First-principles data

r2SCAN run on crystalline Cu3Mo on amorphous HfO2 with 7 O/nm² between them (remark: a learned potential made the glass; this method failed its lab check) finished: effective workfunction Φ_eff = 5.102 eV
r²SCAN+rVV10 with HSE06 band edges run on F-43m AlSb(111)B grown on R-3c Ga2O3(0001) finished: valence band offset Ev(film) − Ev(substrate) = 3.84 eV, conduction band offset Ec(film) − Ec(substrate) = 0.76 eV
r²SCAN with hybrid band edges run on a-Tb2Ti2O7/GaN heterojunction (remark: a learned potential made the glass; this method failed a lab check: barrier for electrons; 4f levels left out) finished: conduction band discontinuity (insulator minus the semiconductor) = 0.938 eV
r²SCAN+rVV10 run on Pm-3m FeNi3(110) grown on F-43m BeSe(110) finished: shortest film–substrate distance = 2.28 angstrom, interface dipole = -0.56 eV
r²SCAN+rVV10 with HSE06 band edges run on Pmn21 AgCd2GaS4(010) grown on Pmn21 Ag3PSe4(010) finished: valence band offset Ev(film) − Ev(substrate) = -0.51 eV, conduction band offset Ec(film) − Ec(substrate) = 0.39 eV
r²SCAN+rVV10 run on Co(0001) on Si-ended La2SiO5(010) (X1 oxyorthosilicate structure) (remark: this method failed a lab check: a work of adhesion's change between two substrates) finished: ideal work of separation (W_sep) = 1.02 J/m², Wad (capped at 2γ_metal) = 1.02 J/m², Young contact angle θY = 127 °
r²SCAN+rVV10 run on Fm-3m Ni(111) grown on F-43m BeSe(111)A (remark: this method failed a lab check: work of separation) finished: separation work = 1.47 J/m²
r²SCAN+rVV10 with HSE06 band edges run on MgF2(100) covered by Ga(010) finished: Ec − EF at the interface = 3.03 eV
r²SCAN+rVV10 run on P63mc MoN(11-20) on P63/mmc MoS2(0001) (remark: this method failed a lab check: work of separation) finished: separation work = 1.35 J/m²
r²SCAN+rVV10 run on I-42d MgGeP2(001) grown on I-42d ZnGeAs2(100) finished: shortest cross-interface distance d_min = 2.31 angstrom
r²SCAN+rVV10 with HSE06 band edges run on Ta2O5(100) covered by CuPd(110) finished: Ec − EF at the interface = 0.90 eV
r²SCAN+rVV10 run on anatase-structured TiO2(101) covered by Co(0001) finished: vertical distance across the interface = 1.63 angstrom